First-principles data

crystal, symmetry, method, result
C13H18N4O3, "C2/c, #15", r²SCAN+rVV10, electron mass (along c) 2.8 m_e; electron mass (along b) 6.0 m_e; electron mass (normal to the bc plane) 15 m_e
Gd3YO6, "R-3, #148", r2SCAN, electron mass (in the ab plane) 0.68 m_e; electron mass (along c) 0.59 m_e